Simulation summary

vacant O site in amorphous In–Ga–Zn oxide (In:Ga:Zn = 5:1:3), 168-atom cell, configuration 5, Fermi energy at the conduction band edge, ½O2 reference / HSE06 (remark: a learned potential made the glass; not checked against measurements) / E_f + E_m (lowest formation energy, long-range migration barrier), q = +2: 2.81 eV
interstitial H in amorphous InGaZnO4 of low density (5.24 g/cm³), 168-atom sample no. 7, Fermi level at the conduction band minimum, against ½H2 / HSE06 (remark: a learned potential made the glass; the activation energy is too high, to judge by measurements) / E_f + E_m (lowest formation energy, long-range migration barrier), q = +1: 0.34 eV